Calculated properties

PbSbAsO₆(11-20) slab (P312, No. 149), slab thickness = 5.2 Å by r²SCAN -> ionization potential 7.08 eV
MgZnTe₂(110) slab (Pmc2₁, No. 26), slab thickness = 3.9 Å by GGA-PBE -> ionization potential 5.61 eV
LiBeAs(100) slab (P4/nmm, No. 129), slab thickness = 11.2 Å by HSE -> ionization potential 4.52 eV
Al₂CS(11-20) slab (P3m1, No. 156), slab thickness = 5.2 Å by HSE06@PBE -> ionization potential 5.04 eV
Al₃Se₂S, free-standing 2D crystal by SCAN -> ionization potential 6.13 eV
magnesium metasilicate(100) slab (C2/m, No. 12), slab thickness = 20.7 Å by GGA-PBEsol -> ionization potential 6.55 eV
In2GaAlSb4 (Cm), (010) surface, 4.5 Å film by r²SCAN -> ionization potential 5.10 eV
hafnium germanate(010) slab (Cmmm, No. 65), slab thickness = 6.7 Å by GGA-PBE -> ionization potential 7.44 eV
layered hexagonal aluminum nitride(0001) slab, slab thickness = 6.3 Å by DFT-LDA -> ionization potential 5.73 eV [experiment: AlN (P63mc): ionisation energy 9.5 eV (air-exposed epitaxial film, unchanged after sputter and anneal, synchrotron ARUPS)]
cadmium chloride (R-3m, No. 166), free-standing 2D crystal, N = 4 layers by PBEsol+D3 -> ionization potential 8.05 eV
Al2O3 (R-3), (11-20) surface, 7.2 Å film by HSE06@PBE -> ionization potential 8.58 eV
Bi2Te3, neutral Te vacancy (6-fold site) in a sheet, 35-atom cell by HSE -> ionization potential 4.83 eV
NaHS (P21/m), (100) surface, 11.3 Å film by DFT-LDA -> ionization potential 5.19 eV
HfSSe (P3m1), sheet, 3 layers by GGA-PBE -> ionization potential 5.69 eV
platinum disulfide (P-3m1, No. 164), free-standing 2D crystal, N = 4 layers by SCAN -> ionization potential 5.49 eV
InGaSe₂ (R3m, No. 160), free-standing 2D crystal, N = 4 layers by PBE+D3(BJ) (remark: doubtful) -> ionization potential 4.95 eV
stishovite (SiO2) (P42/mnm), (100) surface, 18.9 Å film by GGA-PBEsol -> ionization potential 8.51 eV [experiment: SiO2 (amorphous): ionisation energy 9.4 eV]
CsLiTeO4 (I-4), (100) surface, 12.1 Å film by PBE+D3(BJ) -> ionization potential 6.61 eV
BaSr₂O₃(10-10) slab (P-3m1, No. 164), slab thickness = 9.6 Å by HSE06@PBE -> ionization potential 3.79 eV
Pb5Se3Te2 (C2/m), (100) surface, 6.4 Å film by PBE0@PBE -> ionization potential 5.44 eV
SnSb2Te4 (R-3m), sheet, 1 layer by DFT-LDA -> ionization potential 5.13 eV
MgZnO₂(11-20) slab (R-3m, No. 166), slab thickness = 6.1 Å by PBE0@PBE -> ionization potential 6.70 eV
gallium selenide, V_Se⁰ defect in a sheet, 36 atoms/cell by GGA-PBEsol -> ionization potential 5.49 eV
molysite (ferric chloride) (R-3, No. 148), free-standing 2D crystal, N = 2 layers by DFT-LDA (remark: not the ground state) -> ionization potential 7.28 eV
InAlP2 (Pmn21), (100) surface, 8.0 Å film by HSE -> ionization potential 6.09 eV
InGaSSe (R3m, No. 160), free-standing 2D crystal, N = 3 layers by PBE+D3(BJ) (remark: doubtful) -> ionization potential 4.85 eV
InAl₂P₃(010) slab (Imm2, No. 44), slab thickness = 5.9 Å by HSE -> ionization potential 6.00 eV
Si₂GeSn(11-20) slab (P3m1, No. 156), H-terminated 6.1 Å slab by r²SCAN -> ionization potential 5.21 eV
SiGe (P-6m2), (11-20) surface, 11.7 Å film, hydrogen-capped by PBEsol0 -> ionization potential 5.15 eV
Nb2Se3 (P21/m), (010) surface, 5.2 Å film by GGA-PBE -> ionization potential 4.71 eV
nickel bromide (R-3m, No. 166), free-standing 2D crystal, N = 3 layers by PBE+D3(BJ) -> ionization potential 5.91 eV
BiSb₃Te₆ (Cm, No. 8), free-standing 2D crystal, 1-layer-thick film by PBE+D3(BJ) -> ionization potential 5.00 eV